Computed values

Mn3Si in P63/mmc, spins up-up-down; r2SCAN; density of states N(E) averaged over approximately EF ± 0.2 eV: 0.519 states/eV per atom; spin polarisation near the Fermi level: -26.81 %; largest local magnetic moment (spin contribution): 3.350 μB; vs measured: Mn3Si (D0_3, Fm-3m): ordered moment 0.19 μB (for Mn, 4.2 K, B/D sites)
Pb₄Cd₂TeSSe₄ in C2; GW (G0W0@r²SCAN); calculated electronic band gap: 0.81 eV
TaMoS2Se2, sheet, +1% uniaxial strain along a shortest lattice vector; HSE06; calculated electronic band gap: 0.00 eV
KC₂N₂I in C2/m, -1% uniaxial strain along [010]; r2SCAN; cell volume per atom: 24.9 A^3/atom
TaNb4Ru5 in P2/m, +2.4% uniaxial strain along [001], other dimensions held; revTPSS; density of states N(E) averaged over approximately EF ± 0.2 eV: 0.678 states/eV per atom
C12H10N2Te2 in P1, at 4.5 GPa; rVV10 (remark: doubtful: the cell isn't fully relaxed); cell volume per atom: 9.8 A^3/atom
LaLuCu₂O₄ in P3̄m1; DSH; calculated lowest direct bandgap: 4.895 eV
TaRuCu₃Pt in R3m; MS-PBEl; density of states N(E) averaged over approximately EF ± 0.4 eV: 0.818 states/eV per atom
Nb₃VTe₈ in P6̄m2; LDA; density of states N(E) averaged over approximately EF ± 0.4 eV: 0.776 states/eV per atom; largest local magnetic moment (spin contribution): 0.001 μB
CsPdO₆Br in P312; MS2; calculated electronic band gap: 2.06 eV
Fe5PtPd3Ni in P4mm; EAM (force field); cell volume per atom: 12.8 A^3/atom
TlSe-type InGaSe₂, started as P4/ncc; HLE17; density of states N(E) averaged over approximately EF ± 0.4 eV: 0.146 states/eV per atom
Ba₄Mg₃Zn in P4/mmm, +1.2% biaxial strain in the (001) plane; PET-MAD-S 1.6 (machine-learned potential); strain-induced change in total energy: 0.993 meV per atom; average in-plane normal stress (+ tensile, − compressive): 0.336 GPa
Cd2PtSn in Cmc21, +1% uniaxial strain along [001], other dimensions held; PBEsol; density of states N(E) averaged over approximately EF ± 0.2 eV: 0.337 states/eV per atom
hcp ruthenium metal, -0.8% biaxial strain in the (0001) plane; GFN1-xTB (tight binding) (remark: without LO-TO splitting); highest-frequency Γ mode without LO–TO splitting: 196 cm^-1
Ca₂Pd₂Al in Fdd2; PET-OMat-S (machine-learned potential); isotropic shear modulus μ (Hill approximation): 23.47 GPa; Young's modulus (Voigt–Reuss–Hill average): 61.79 GPa; Poisson's ratio (Voigt–Reuss–Hill average): 0.316; isotropic aggregate VP: 4.287 km s⁻¹; S-wave velocity of the polycrystalline material: 2.223 km s⁻¹; Debye temperature derived from elastic moduli: 262.9 K
Mn₄CoNi₃ in Fmm2; r2SCAN; density of states N(E) averaged over approximately EF ± 0.4 eV: 0.758 states/eV per atom; largest local magnetic moment (spin contribution): 3.674 μB
BaSrSn₄ in P2/m; SCAN (remark: doubtful: it includes the strain energy of another functional's geometry); formation energy per atom: -0.65 eV per atom
KTlRuF₆ in F4̄3m; SOGGA11; spin polarisation near the Fermi level: -100 %; largest local magnetic moment (spin contribution): 1.497 μB
MnFe₄Pt₃Co₄ in Pmmm; MACE-MPA-0 (machine-learned potential); lowest zone-centre optic mode frequency (negative when imaginary): 73.66 cm^-1
MgCd₂O₃ in P3m1; OFR2; cell volume per atom: 14.8 A^3/atom
Ca₂Co₃Cd in R3̄m, spins parallel; HSE06; magnetization M: 0.79 Bohr magnetons per atom
TaCrW₂C₃ in R3m; PET-OMat-S (machine-learned potential) (remark: without LO-TO splitting); highest-frequency Γ mode without LO–TO splitting: 682 cm^-1
TiRh in Pmma; r2SCAN; calculated electronic band gap: 0.00 eV; vs measured: TiRh (phase not stated): band gap 0 eV (a metal, no gap)